Simulation summary

Within HSE, an Au-for-Zn substitution (Au$_{Zn}$) in tetragonal AgInTe$_4$Zn$_2$ [I$\bar{4}$2m] (1 of 8 replaced) (remark: doubtful: it includes the strain energy of another functional's geometry) is found to have a substitutional energy of 1.68 eV.